{"formula": "reaction Ru(acac)3(g) + SiCl4(g) + 25/2 H2(g) → RuSi(s) + 15/2 C2H4(g) + 4 HCl(g) + 6 H2O(g)", "case": "acac: acetylacetonate", "xc": "r2SCAN+rVV10//rev-vdW-DF2", "remark": "this method missed its lab check, putting depositions too far uphill", "electronic energy of reaction [eV]": 2.52, "thermodynamic driving force as ΔG of reaction at 200 °C, each gas at 1 bar [eV]": -0.01, "thermodynamic driving force as ΔG of reaction at 300 °C, each gas at 1 bar [eV]": -0.80, "thermodynamic driving force as ΔG of reaction at 400 °C, each gas at 1 bar [eV]": -1.53}
{"formula": "reaction Ru(acac)2(CO)2(g) + 9 O2(g) → Ru(s) + 12 CO2(g) + 7 H2(g)", "case": "acac: acetylacetonate", "xc": "RPBE//rev-vdW-DF2", "remark": "this method missed its lab check, putting depositions too far uphill", "electronic energy of reaction [eV]": -34.73, "thermodynamic driving force as ΔG of reaction at 200 °C, each gas at 1 bar [eV]": -40.95, "thermodynamic driving force as ΔG of reaction at 300 °C, each gas at 1 bar [eV]": -42.00, "thermodynamic driving force as ΔG of reaction at 400 °C, each gas at 1 bar [eV]": -43.07}
{"formula": "reaction Ni(Me-amd)2(g) + 2/3 Si3H8(g) → NiSi2(s) + 2 HMe-amd(g) + 5/3 H2(g)", "case": "HMe-amd: N,N'-dimethylacetamidine, Me-amd: N,N'-dimethylacetamidinate", "xc": "optB88-vdW//rev-vdW-DF2", "remark": "this method missed its lab check, putting depositions too far uphill", "electronic energy of reaction [eV]": -2.48, "thermodynamic driving force as ΔG of reaction at 200 °C, each gas at 1 bar [eV]": -3.37, "thermodynamic driving force as ΔG of reaction at 300 °C, each gas at 1 bar [eV]": -3.57, "thermodynamic driving force as ΔG of reaction at 400 °C, each gas at 1 bar [eV]": -3.78}
{"formula": "net deposition reaction MoCl5 (g) + 13⁄8 Si2H6 (g) -> MoSi2 (s) + 5⁄4 SiCl4 (g) + 39⁄8 H2 (g)", "xc": "RPBE//rev-vdW-DF2", "remark": "this method missed its lab check, putting depositions too far uphill", "electronic energy of reaction [eV]": -4.54, "thermodynamic driving force as ΔG of reaction at 200 °C, each gas at 1 bar [eV]": -6.13, "thermodynamic driving force as ΔG of reaction at 300 °C, each gas at 1 bar [eV]": -6.42, "thermodynamic driving force as ΔG of reaction at 400 °C, each gas at 1 bar [eV]": -6.71}
{"formula": "reaction WOCl4(g) + 4 SiH3CH3(g) → WSi2(s) + 2 SiCl2(g) + CO(g) + 15/2 H2(g) + 3 CH3(g)", "xc": "RPBE//rev-vdW-DF2", "remark": "this method missed its lab check, putting depositions too far uphill", "electronic energy of reaction [eV]": 8.67, "thermodynamic driving force as ΔG of reaction at 200 °C, each gas at 1 bar [eV]": 2.59, "thermodynamic driving force as ΔG of reaction at 300 °C, each gas at 1 bar [eV]": 1.52, "thermodynamic driving force as ΔG of reaction at 400 °C, each gas at 1 bar [eV]": 0.44}
{"formula": "reaction RhCl(PF3)2(g) + 1/6 Al(CH3)3(g) → Rh(s) + 1/6 AlCl3(g) + 2 PF3(g) + 1/2 CH3Cl(g)", "xc": "rev-vdW-DF2", "remark": "this method missed its lab check, putting depositions too far uphill", "electronic energy of reaction [eV]": -0.53, "thermodynamic driving force as ΔG of reaction at 200 °C, each gas at 1 bar [eV]": -1.60, "thermodynamic driving force as ΔG of reaction at 300 °C, each gas at 1 bar [eV]": -1.81, "thermodynamic driving force as ΔG of reaction at 400 °C, each gas at 1 bar [eV]": -2.00}
{"formula": "reaction MoO2(acac)2(g) + 15/16 (CH3)3CNH2(g) → Mo(s) + 19/8 CH3CCC(CH3)O(g) + 15/16 CH3CN(g) + 29/8 H2O(g)", "case": "acac: acetylacetonate", "xc": "RPBE//rev-vdW-DF2", "remark": "this method missed its lab check, putting depositions too far uphill", "electronic energy of reaction [eV]": 6.62, "thermodynamic driving force as ΔG of reaction at 200 °C, each gas at 1 bar [eV]": 1.93, "thermodynamic driving force as ΔG of reaction at 300 °C, each gas at 1 bar [eV]": 1.03, "thermodynamic driving force as ΔG of reaction at 400 °C, each gas at 1 bar [eV]": 0.13}
{"formula": "reaction Ir(MeCp)(cod)(g) + 14 HCOOH(g) → Ir(s) + 28 CO(g) + 47/2 H2(g)", "case": "cod: 1,5-cyclooctadiene", "xc": "r2SCAN+rVV10//rev-vdW-DF2", "remark": "this method missed its lab check, putting depositions too far uphill", "electronic energy of reaction [eV]": 37.84, "thermodynamic driving force as ΔG of reaction at 200 °C, each gas at 1 bar [eV]": 7.32, "thermodynamic driving force as ΔG of reaction at 300 °C, each gas at 1 bar [eV]": 2.24, "thermodynamic driving force as ΔG of reaction at 400 °C, each gas at 1 bar [eV]": -2.88}
{"formula": "the reaction TiF4(g) + 4 SiH3N(CH3)2(g) → TiSi2(s) + 4 CH3NCH2(g) + 2 SiF2(g) + 8 H2(g)", "xc": "RPBE//rev-vdW-DF2", "remark": "this method missed its lab check, putting depositions too far uphill", "electronic energy of reaction [eV]": 7.10, "thermodynamic driving force as ΔG of reaction at 200 °C, each gas at 1 bar [eV]": 0.66, "thermodynamic driving force as ΔG of reaction at 300 °C, each gas at 1 bar [eV]": -0.47, "thermodynamic driving force as ΔG of reaction at 400 °C, each gas at 1 bar [eV]": -1.61}
{"formula": "reaction Al(CH3)3(g) + 1/2 [NiCl2]2(g) → Ni(s) + Al(CH3)Cl2(g) + 2 CH3(g)", "xc": "RPBE//rev-vdW-DF2", "remark": "this method missed its lab check, putting depositions too far uphill", "electronic energy of reaction [eV]": 0.59, "thermodynamic driving force as ΔG of reaction at 200 °C, each gas at 1 bar [eV]": -0.40, "thermodynamic driving force as ΔG of reaction at 300 °C, each gas at 1 bar [eV]": -0.57, "thermodynamic driving force as ΔG of reaction at 400 °C, each gas at 1 bar [eV]": -0.74}
{"formula": "reaction Co(Me-amd)2(g) + 2/3 Si3H8(g) → CoSi2(s) + HMe-amd(g) + CH3NCNCH3(g) + 1/2 C2H4(g) + 8/3 H2(g)", "case": "HMe-amd: N,N'-dimethylacetamidine, Me-amd: N,N'-dimethylacetamidinate", "xc": "rev-vdW-DF2", "remark": "this method missed its lab check, putting depositions too far uphill", "electronic energy of reaction [eV]": -1.50, "thermodynamic driving force as ΔG of reaction at 200 °C, each gas at 1 bar [eV]": -3.55, "thermodynamic driving force as ΔG of reaction at 300 °C, each gas at 1 bar [eV]": -3.94, "thermodynamic driving force as ΔG of reaction at 400 °C, each gas at 1 bar [eV]": -4.33}
{"formula": "reaction Ti(N(CH3)2)4(g) + 7 AlH3(N(CH3)3)(g) → Al3Ti(s) + 4 AlH2(N(CH3)2)(g) + 7 N(CH3)3(g) + 13/2 H2(g)", "xc": "r2SCAN+rVV10//rev-vdW-DF2", "remark": "this method missed its lab check, putting depositions too far uphill", "electronic energy of reaction [eV]": 2.77, "thermodynamic driving force as ΔG of reaction at 200 °C, each gas at 1 bar [eV]": -3.45, "thermodynamic driving force as ΔG of reaction at 300 °C, each gas at 1 bar [eV]": -4.63, "thermodynamic driving force as ΔG of reaction at 400 °C, each gas at 1 bar [eV]": -5.82}